Compound, Symmetry, Theory, B_0 [GPa]
monoclinic hafnium tungsten molybdenum silicide HfW2MoSi4, No. 6, MACE-MPA-0 (machine-learned potential), 204